Simulation summary

CsRuO₄(O₂)Cl [No. 4] by DFT (r2SCAN) -> maximum local magnetic moment 0.57 μB, magnetization 0.00 T, FM stabilisation energy against the most favourable competing order -7 meV per magnetic atom
Y2Re3Mn3Al2B2 [Cm] by DFT (r2SCAN) -> maximum local magnetic moment 3.06 μB, magnetization 0.00 T, abs((N_↑ − N_↓)/(N_↑ + N_↓)) at E_F 0.00 %, FM stabilisation energy against the most favourable competing order -84 meV per magnetic atom
CoBr₂ [No. 33] by hybrid DFT (HSE06) -> maximum local magnetic moment 2.61 μB, magnetization 0.00 T, FM stabilisation energy against the most favourable competing order -24 meV per magnetic atom [experiment: CoBr2 (P-3m1): ordered moment = 2.86 μB (for Co, 4.2 K)]
CuRu₂OI₆ [No. 12] by r2SCAN+rVV10 -> maximum local magnetic moment 0.61 μB, magnetization 0.00 T, FM stabilisation energy against the most favourable competing order -7 meV per magnetic atom
MnCoAl [No. 74] by DFT (r2SCAN) -> maximum local magnetic moment 3.80 μB, magnetization 0.00 T, abs((N_↑ − N_↓)/(N_↑ + N_↓)) at E_F 0.00 %, FM stabilisation energy against the most favourable competing order -19.6 meV per magnetic atom
BiV₃O₆ [No. 33] by r2SCAN+U+rVV10 -> maximum local magnetic moment 1.50 μB, magnetization 0.00 T, FM stabilisation energy against the most favourable competing order -10 meV per magnetic atom
Y₂TiN₂ [No. 194] by DFT (r2SCAN) -> maximum local magnetic moment 0.13 μB, magnetization 0.19 T, abs((N_↑ − N_↓)/(N_↑ + N_↓)) at E_F 26 %
Na₂AgSiO₄ [No. 15] by DFT (r2SCAN) -> maximum local magnetic moment 0.37 μB, magnetization 0.00 T, FM stabilisation energy against the most favourable competing order -58 meV per magnetic atom
MnFeSe₂I [No. 3] by r2SCAN+rVV10 -> maximum local magnetic moment 4.49 μB, magnetization 0.00 T, FM stabilisation energy against the most favourable competing order -216 meV per magnetic atom
MgFeIn₄O₈ [No. 17] by r2SCAN+U (remark: the magnetic order is undecided) -> maximum local magnetic moment 3.48 μB, magnetization 0.00 T, abs((N_↑ − N_↓)/(N_↑ + N_↓)) at E_F 0.00 %, FM stabilisation energy against the most favourable competing order -3 meV per magnetic atom
Y2MgCrC2N2 [P63/mmc] by DFT-PBEsol -> maximum local magnetic moment 0.97 μB, magnetization 0.00 T, abs((N_↑ − N_↓)/(N_↑ + N_↓)) at E_F 0.00 %, FM stabilisation energy against the most favourable competing order -59 meV per magnetic atom
CrTi2N4 [Fd-3m] by DFT (r2SCAN) -> maximum local magnetic moment 1.56 μB, magnetization 0.32 T, abs((N_↑ − N_↓)/(N_↑ + N_↓)) at E_F 96 %, FM stabilisation energy against the most favourable competing order 4 meV per magnetic atom